Calculated properties

Crystal	Symmetry	System	Method	Remark	Result
additional ruthenium atom in the amorphous SrTiO$_3$ matrix	-	+2 charge state, average over supercells	DD-PBE0 on r2SCAN geometries	not checked against measurements; a learned potential made the glass; a lower path may be missing	barrier to migrate 10 Å from its lowest site 2.98 eV
a free-standing (011) film of 8 cation layers cut from polar orthorhombic (Pca21) HfO2	-	polar axis c, bare	r2SCAN+rVV10	not checked against measurements; it may have no barrier to the lower form; only metastable	mean bond length in cation layer 1 (counted from the polarization's positive face) 2.066 Å; mean bond length in cation layer 2 (counted from the polarization's positive face) 2.135 Å; mean bond length in cation layer 3 (counted from the polarization's positive face) 2.112 Å; mean bond length in cation layer 4 (counted from the polarization's positive face) 2.104 Å; mean bond length in cation layer 5 (counted from the polarization's positive face) 2.112 Å; mean bond length in cation layer 6 (counted from the polarization's positive face) 2.123 Å
bixbyite (Ia-3) In$_2$O$_3$ with a hydroxylated (111) face carrying bridging OH at an areal density of 3.4 nm⁻²	-	surface In atom (bonded to 5 O; 1.5 Å below the adsorbate-free surface's top heavy atom) beside the adsorbed product of the step O-H* + Ta(NMe2)5 → O-Ta(NMe2)4* + HNMe2, adsorption density 0.56 nm⁻²	r2SCAN+rVV10	the product may have lower forms	shortest bond length In-O 2.11 Å; longest bond length In-O 2.23 Å
gaseous NbF5(NH3)	-	name: amminepentafluoroniobium	binary-encounter-Bethe (BEB) theory on G0W0 levels//ωB97X-D3(BJ)	not checked against measurements	total electron-impact ionization cross section at 15 eV 0.119 Å²; total electron-impact ionization cross section at 20 eV 2.07 Å²; total electron-impact ionization cross section at 30 eV 5.99 Å²; total electron-impact ionization cross section at 50 eV 10.2 Å²; total electron-impact ionization cross section at 70 eV 12.0 Å²; total electron-impact ionization cross section at 100 eV 12.8 Å²
amorphous In-Ga oxide (In:Ga = 3:1)	-	O atom (bonded to 3 In and 1 Ga; 2.60 Å from the defect) at an O vacancy holding one H (charge -1; as H on metal; the missing O was bonded to 4 In; nearest metals In at 2.0 Å, In at 2.3 Å, In at 2.3 Å, In at 2.3 Å and In at 3.6 Å)	r2SCAN	not checked against measurements; a learned potential made the glass; it may ionize in a larger cell; metals trap two of the electrons, and in HSE06 such forms are almost never as stable as charge +1; without the cell's charged background, about 0.2 eV higher per unit of positive charge; with the core hole its sign may differ	initial-state O 1s binding-energy shift (relative to its element's mean in the defect-free film) 0.37 eV; initial-state O 1s binding-energy shift (relative to the same atom without the defect) 0.04 eV
gas-phase oxidative addition NbCp(CO)3 + H2O → NbHCp(OH)(CO)3	-	-	ωB97M-V//ωB97X-D3(BJ)	this method missed its lab check on transition metals' reaction enthalpies	reaction enthalpy at 298 K -89.0 kJ/mol; Gibbs energy of reaction at 100 °C and 1 bar -32.4 kJ/mol; Gibbs energy of reaction at 200 °C and 1 bar -17.5 kJ/mol; Gibbs energy of reaction at 300 °C and 1 bar -2.8 kJ/mol; Gibbs energy of reaction at 400 °C and 1 bar 11.6 kJ/mol
bulk PdCl2	Pnnm	etch reaction PdCl2(s) + en(g) → PdCl2(en)(g) (en = ethylenediamine)	rev-vdW-DF2//r2SCAN+rVV10	only r2SCAN+rVV10 has a lab check's verdict	overall reaction energy per atom removed -0.30 eV
amorphous ternary oxide containing gallium and zinc in a mole ratio of 1 to 5	-	O atom (bonded to 1 Ga and 3 Zn at 1.94 to 2.14 Å), quenched, defect-free, sample ID 6	r2SCAN	such values missed their lab check; a learned potential made the glass	quadrupole coupling C_Q of ¹⁷O 2.18 MHz; field-gradient asymmetry η 0.75
hydroxylated alpha-phase Al$_2$O$_3$ (0001) with 15.3 × 10¹⁴ bridging OH groups per cm²	-	C atom (in a molecule with no bond to the surface; bonded to 2 H, N and C; one of 2 alike) of intact adsorbed SiMe3(NEt2), adsorption density 0.73 nm⁻²	r2SCAN ΔSCF on r2SCAN+rVV10 geometries	not checked against measurements	core-level C 1s binding-energy shift (relative to C bonded to 2 H, N and C in gaseous SiMe3(NEt2)) -1.10 eV; initial-state part of the C 1s shift (relative to C bonded to 2 H, N and C in gaseous SiMe3(NEt2)) -0.21 eV; final-state (screening) part of the C 1s shift (relative to C bonded to 2 H, N and C in gaseous SiMe3(NEt2)) -0.89 eV
Li_Zr substitutional defect in amorphous ZrB$_2$	-	avg. over sites	r2SCAN	a learned potential made the glass	Bader charge of Li 0.86 e; Bader volume of Li 3.3 Å³; magnetic moment of Li 0 μB; distance from Li to its nearest atom 2.33 Å
clean Rh(111)	-	band of the antisymmetric Co-C stretch of CH bonded to two C and Co (2 modes per cell) at the reacting site after the step CoCp(CO)2 → Co(C5H5)(CO)* + CO*, simulation cell of 1.0 nm²	PBEsol	not checked against measurements; the product may have lower forms	infrared intensity (per cell, field normal to the surface) 0.2 km/mol
4H-SiC	P63mc	Al on Si's site next to O on C's site, 4H polytype, charge -1, on the Si site with 4 C at 1.88 to 1.89 Å and the C site with 4 Si at 1.88 to 1.90 Å	r2SCAN	such values missed their lab check; the frozen core may make Si's shifts 10 to 20% too large	initial-state Si 2p binding-energy shift from the perfect crystal (one atom 3.6 Å from the defect's centre) -0.23 eV; initial-state Si 2p binding-energy shift from the perfect crystal (one atom 3.7 Å from the defect's centre) -0.56 eV
amorphous ternary oxide containing indium and zinc in a mole ratio of 1 to 2	-	In atom (bonded to 5 O; 3.63 Å from the defect) at an O vacancy holding one H (charge +1; as H on metal; the missing O was bonded to 2 In and 2 Zn; nearest metals Zn at 2.0 Å, In at 2.1 Å, Zn at 2.1 Å, In at 2.5 Å and Zn at 2.9 Å)	HSE06 on r2SCAN geometries	such values missed their lab check, which had only other elements; a learned potential made the glass	quadrupole coupling C_Q of ¹¹⁵In -227 MHz
a-SiO$_2$ with OH coverage of 4.1 nm⁻²	-	C atom (in C3H9OSi; bonded to 3 H and Si; one of 2 alike) of the adsorbed product of the step O-H* + SiMe3(OMe) → O-SiMe2(OMe)* + CH4, adsorption density 0.69 nm⁻²	r2SCAN ΔSCF on r2SCAN+rVV10 geometries	not checked against measurements; one small patch, and a learned potential made the glass; the surface is metastable, as it has a lower form; the product may have lower forms	core-level C 1s binding-energy shift (relative to C bonded to 3 H and Si in gaseous SiMe3(OMe)) 0.08 eV
amorphous In-Zn oxide (In:Zn = 1:5)	-	Zn atom (bonded to 4 O; 3.24 Å from the defect) at an O vacancy holding one H (charge +1; as H on metal; the missing O was bonded to 2 In and 2 Zn; nearest metals Zn at 2.0 Å, Zn at 2.0 Å, In at 2.2 Å, In at 2.9 Å and Zn at 3.2 Å)	LAK on r2SCAN geometries	such values missed their lab check; a learned potential made the glass	quadrupole coupling C_Q of ⁶⁷Zn 19.0 MHz
clean Co(0001)	-	C atom (bonded to 2 H, C and Al; C-C 1.53 Å, C-Al 1.98 Å) of intact adsorbed AlEt3, adsorption density 1.19 nm⁻²	PBEsol ΔSCF on r2SCAN+rVV10 geometries	not checked against measurements; partly dissociated, with a bond stretched by over 18%; at best metastable, as a reacted form is lower	core-level C 1s binding-energy shift (relative to C bonded to 2 H, C and Al in gaseous AlEt3, after adding the adsorbate-free surface's work function) -0.92 eV